Calculated properties

LaAlSe2 (Cm), at 1.5 GPa | r2SCAN0 (remark: doubtful) | calculated band-gap energy: 1.61 eV
TiMoPt4Ag2 (P-4m2, #115) | r2SCAN+rVV10 | calculated band-gap energy: 0.00 eV